Q: What does DD-PBE0 on r2SCAN geometries give for Cu interstitial in amorphous SiOCN with an H content of 11% (charge state +1, averaged over cells) (remark: not checked against measurements; the glass is a bond-switching model)?
A: The barrier to diffuse 10 Å from its lowest-energy site is 1.09 eV.

Task: estimate the HSE06 on r2SCAN geometries result for barium interstitial in hydrogenated silicon nitride glass (SiN:H), 20 at.% hydrogen (charge state 0, averaged over cells) (remark: not checked against measurements; the glass is a bond-switching model; a lower path may be missing; may be too low, as a lower state was found).
Answer: barrier to diffuse 10 Å from its lowest-energy site 4.03 eV

Q: What does DD-PBE0 on r2SCAN geometries give for an extra Cu atom in amorphous La2Hf2O7 (charge +1, mean over cells) (remark: not checked against measurements; a learned potential made the glass)?
A: The barrier to diffuse 10 Å from its lowest-energy site is 1.68 eV.

Task: estimate the DD-PBE0 on r2SCAN geometries result for copper interstitial in hydrogenated silicon nitride glass (SiN:H), 20 at.% hydrogen (charge state +1, averaged over cells) (remark: not checked against measurements; the glass is a bond-switching model; the guest binds to a flaw of the glass in some cells).
Answer: barrier to diffuse 10 Å from its lowest-energy site 1.36 eV

Q: What does PBEsol on r2SCAN geometries give for an additional potassium atom in the amorphous Si2N2O matrix (charge state +1, averaged over cells) (remark: not checked against measurements; a learned potential made the glass; the guest binds to a flaw of the glass in some cells)?
A: The barrier to diffuse 10 Å from its lowest-energy site is 4.81 eV.

Task: estimate the r²SCAN result for an extra Cu atom in porous organosilicate glass (SiCOH) with two methyl groups to three Si (charge state 0, averaged over cells) (remark: not checked against measurements; the glass is a bond-switching model).
Answer: barrier to diffuse 10 Å from its lowest-energy site 0.23 eV

Task: estimate the r²SCAN result for one additional In atom in an H-free amorphous SiOC network with 9% C (charge state +1, averaged over cells) (remark: not checked against measurements; the glass is a bond-switching model; a lower path may be missing).
Answer: barrier to diffuse 10 Å from its lowest-energy site 1.43 eV

Task: estimate the HSE06 on r2SCAN geometries result for an extra Cu atom in amorphous SiO2 of ordinary density, built by bond switching (charge 0, mean over cells) (remark: not checked against measurements; the glass is a bond-switching model).
Answer: barrier to diffuse 10 Å from its lowest-energy site 0.46 eV

Task: estimate the PBEsol on r2SCAN geometries result for an additional gold atom in the amorphous As2Se3 matrix (charge state +1, averaged over cells) (remark: the same calculation in r2SCAN missed its lab check; a learned potential made the glass; the guest binds to a flaw of the glass in some cells).
Answer: barrier to diffuse 10 Å from its lowest-energy site 0.69 eV

Q: What does HSE06 on r2SCAN geometries give for atomic Na incorporated interstitially in silicon-rich a-SiN:H ([H] = 13 at.%) (charge state +1, averaged over cells) (remark: not checked against measurements; the glass is a bond-switching model; a lower path may be missing)?
A: The barrier to diffuse 10 Å from its lowest-energy site is 2.27 eV.

Q: What does r2SCAN+rVV10 on r2SCAN geometries give for an additional zinc atom in the amorphous Ta2O5 matrix (charge state +2, averaged over cells) (remark: not checked against measurements; a learned potential made the glass)?
A: The barrier to diffuse 10 Å from its lowest-energy site is 1.38 eV.

Task: estimate the HSE06 on r2SCAN geometries result for an extra Na atom in organosilicate glass (SiCOH) with one methyl group to three Si (charge 0, mean over cells) (remark: not checked against measurements; the glass is a bond-switching model; charge or spin leaves the guest in some cells).
Answer: barrier to diffuse 10 Å from its lowest-energy site 0.52 eV